DFT results

We ran RPBE//rev-vdW-DF2 on the dissociation step *CH3C(C)CHCCH2 → *CH3C(C)CH + *CH2C on the (0001) facet of Ru and found that its activation energy (Ea) relative to the adsorbed reactant state is 0.67 eV.

We ran optB88-vdW//rev-vdW-DF2 on the reaction Mo(acac)* → Mo(CH3C(O)CHC(CH2)O)* + H* on Mo(321) (acac: acetylacetonate) (remark: the same calculation in rev-vdW-DF2 missed its lab check) and found that its activation energy (Ea) relative to the adsorbed reactant state is 0.57 eV.

We ran optB88-vdW//rev-vdW-DF2 on RhF* → Rh* + F* on B-precovered Rh(111) (23.8 B/nm²) (A = 1.01 nm²) (remark: the same calculation in rev-vdW-DF2 missed its lab check on clean surfaces' barriers; the surface itself rearranges; a bond is so stretched that an adsorbate may be little more than its pieces; the layer rearranges into a lower form than its reference; the layer has a lower arrangement that the search missed; the saddle has no imaginary mode on a rigid slab; counts from the reactant's rearranged layer) and found that its activation energy (Ea) relative to the adsorbed reactant state is 0.18 eV.

We ran r2SCAN+rVV10//rev-vdW-DF2 on the elementary step CH2* + * → CH* + H* on Cu(111) (remark: the same calculation in rev-vdW-DF2 missed its lab check) and found that its activation energy (Ea) relative to the adsorbed reactant state is 0.93 eV.